| crystal | space group | method | remark | enthalpy of formation [eV per atom] |
|---|---|---|---|---|
| Cs2SrZnBi2 | P-4m2 | SevenNet-l3i5 (machine-learned potential) | - | -0.49 |
| Cs₂I₆KLa | Fm3̄m, no. 225 | r2SCAN+D3(BJ) | - | -1.96 |
| VMoIrRh | Pmmm | MS-PBEl | - | -0.38 |
| ScInS2 | P63/mmc | LDA | - | -1.51 |
| MgInAlSe3S | P1 | PET-OMAD-S (machine-learned potential) | - | -0.87 |
| AgHfNb | P4/nmm, no. 129 | HSE06 | - | -0.06 |
| WRu2Ni | I4/mmm | LDA | doubtful: it includes the strain energy of another functional's geometry | 0.03 |
| PRh₄Si | R3̄m, no. 166 | PET-OMat-S (machine-learned potential) | - | -0.75 |
| ordered AgTe₀.₅S₀.₅ | Cmc2₁, no. 36 | PBEsol | - | 0.01 |
| AuAgIn | F-43m | BEEF-vdW | - | -0.05 |
| CsLiO2Cl | Cm | r2SCAN | - | -1.27 |
| MgHg2Zn3S6 | P3m1 | HSE06 | - | -0.80 |
| BaBr₂H | P2/m, no. 10 | LDA | doubtful: it includes the strain energy of another functional's geometry | -1.91 |
| HfNb2N | P4/nmm | HSE06 | - | -0.85 |
| Nb6CN5 | R32 | LDA | - | -1.56 |
| AcBrMgSi | R3̄m, no. 166 | r2SCAN+D3(BJ) | - | -1.20 |
| AuBa₂BrO₂ | R3̄m, no. 166 | RPA@r2SCAN | - | -2.22 |
| Au₂GeHgS₂Te₂ | C2, no. 5 | MACE-MPA-0 (machine-learned potential) | doubtful: it relaxed to a cell whose proportions differ from the given one's by over 8% | -0.12 |
| AgCuGeHgS₄ | I4̄, no. 82 | LDA | - | -0.38 |
| Ag₅In | R32, no. 155 | PET-MAD-S 1.6 (machine-learned potential) | - | -0.02 |
| CoLa₂NiO₆ | R3̄, no. 148 | HSE06 | - | -2.44 |
| Ti2PtS2Se4 | P3m1 | GAM | doubtful: it includes the strain energy of another functional's geometry | -0.49 |
| NNb₂Ta | C2/m, no. 12 | LDA | doubtful: it includes the strain energy of another functional's geometry | -0.81 |
| InMg₂Pd₃ | P3̄m1, no. 164 | AM05 | - | -0.66 |